Fe<sub>2</sub>GeAs (space group P-6m2) by r²SCAN (remark: not an altermagnet) => spin polarisation of a current along its best direction 0.00 %, largest altermagnetic splitting 0.00 eV, mean altermagnetic splitting 0.000 eV
HfTiSbSe6 (space group P21/m) by r2SCAN+rVV10 => density 5.99 g/cm³, energy above competing phases 45 meV/atom, cohesive energy 4.39 eV/atom, states at Fermi level 0.18 per eV per atom
CoTe (space group C2/m) by r²SCAN => density 6.67 g/cm³, energy above competing phases 119 meV/atom, cohesive energy 3.50 eV/atom, states at Fermi level 0.65 per eV per atom [experimental value: CoTe (B8, P63/mmc): density 8.77 g/cm³]
Ta<sub>2</sub>AuCuSe<sub>5</sub> (space group P2<sub>1</sub>/m), no spin by r2SCAN+rVV10 => volume 21.4 Å³/atom
TiGaSc<sub>2</sub>O<sub>6</sub> (space group P31m) by r2SCAN+U => magnetic moment 0.00 μB/atom
Sn<sub>2</sub>Co<sub>6</sub>V<sub>5</sub>Sc<sub>2</sub>Sb<sub>5</sub> (space group I-4m2) by r²SCAN => computed band gap 0.00 eV
CoPd5Si3 (space group Amm2) by r²SCAN => density 8.99 g/cm³, energy above competing phases 78 meV/atom, states at Fermi level 0.13 per eV per atom
Rb2Fe2O3 (space group Cm) by r2SCAN+U => formation energy -1.49 eV/atom
AmFe2 (space group Fd-3m) by r²SCAN => magnetic moment 0.73 μB/atom [experimental value: saturation moment per atom 1.04 μB (cubic Laves phase (MgCu2 type), magnetization)]
B<sub>24</sub>As<sub>3</sub>P (space group R3m) by diffusion Monte Carlo on cohesion (with LDA's fixed nodes, against r2SCAN+rVV10) => correction by diffusion Monte Carlo to the cohesive energy -0.28 eV per atom
Ti5Fe2C5Sb (space group P4/mmm), double counting: fixed, bands: r2scan, kelvin: 600 by r2SCAN+DMFT at 600 K with a fixed double counting => magnetic ions' share of the states at the poorer edge of the gap by DMFT, taken as 0 if there is no gap or a wide band sets it 0.00 %
ZrY<sub>2</sub>S<sub>5</sub> (space group Pnma) by r2SCAN+rVV10 => volume 20.2 Å³/atom
WNbSrO<sub>6</sub> (space group P4<sub>2</sub>/mmc) by r²SCAN => volume 13.4 Å³/atom
Ga<sub>2</sub>Ni<sub>3</sub>Sb<sub>4</sub> (space group P2<sub>1</sub>/m) by r2SCAN+rVV10 => density 7.96 g/cm³, energy above competing phases 40 meV/atom, cohesive energy 3.79 eV/atom, states at Fermi level 0.35 per eV per atom
BeCo<sub>2</sub>ScB<sub>2</sub> (space group P6/mmm) by r²SCAN => magnetic moment 0.00 μB/atom
Bi<sub>2</sub>Ag<sub>2</sub>O<sub>3</sub> (space group P2) by r2SCAN+rVV10 => magnetic moment 0.00 μB/atom
Th<sub>2</sub>BC (space group Cmcm) by r²SCAN => density 10.62 g/cm³, energy above competing phases 139 meV/atom, cohesive energy 6.72 eV/atom, states at Fermi level 0.67 per eV per atom
InScSr<sub>3</sub>Sb<sub>4</sub> (space group P2<sub>1</sub>2<sub>1</sub>2<sub>1</sub>) by r²SCAN => density 4.78 g/cm³, energy above competing phases 51 meV/atom, cohesive energy 3.48 eV/atom
Ag<sub>47</sub>Ta<sub>15</sub>Sc<sub>46</sub> (space group Fm-3m) by r²SCAN => formation energy -0.14 eV/atom
TiMn<sub>2</sub>O<sub>4</sub> spinel (space group Fd-3m) by r2SCAN+U => shear modulus 61 GPa, Young's modulus 163 GPa
AuScTe3 (space group Pnma) by r2SCAN+rVV10 => density 7.08 g/cm³, energy above competing phases 129 meV/atom, cohesive energy 3.74 eV/atom, states at Fermi level 0.19 per eV per atom
Cs2BiCu3S4 (space group P21/m) by r2SCANh => computed least direct gap 1.37 eV, density 4.95 g/cm³, energy above competing phases 31 meV/atom
SnHgSr (space group F-43m), (110) surface by r2SCAN+rVV10 => surface energy 0.76 J/m2
CrTeI (space group I4<sub>1</sub>md) by r2SCAN+rVV10 => density 5.78 g/cm³, energy above competing phases 6 meV/atom, cohesive energy 3.11 eV/atom
cubic perovskite MoBaO<sub>3</sub>, double counting: following, bands: r2scan, kelvin: 600 by r2SCAN+DMFT at 600 K => magnetic ions' share of the states at the poorer edge of the gap by DMFT, taken as 0 if there is no gap or a wide band sets it 0.00 %
PtZnAg<sub>2</sub>S<sub>4</sub> (space group R-3m) by r2SCAN+rVV10 => volume 17.3 Å³/atom
ScLiSi (space group F-43m) by r²SCAN => volume 20.6 Å³/atom
Sn<sub>2</sub>SiO<sub>4</sub> (space group P2) by r2SCAN+rVV10 => formation energy -1.97 eV/atom
Zr<sub>2</sub>SiN<sub>4</sub> (space group Fddd) by r²SCAN => computed least direct gap 1.22 eV
SrBa<sub>3</sub>O<sub>3</sub> (space group P4/nmm) by r²SCAN => volume 27.6 Å³/atom
CF-type Al<sub>2</sub>CaO<sub>4</sub> by the RPA on formation and cohesion (on r2SCAN's orbitals) => cohesive energy by the RPA 5.92 eV per atom, formation energy by the RPA -3.37 eV per atom [experimental value: Al2CaO4 (P21/c): formation enthalpy -2321.3 kJ/mol (298 K)]
NbO<sub>2</sub> (space group C2/m) by r²SCAN => magnetic moment 0.00 μB/atom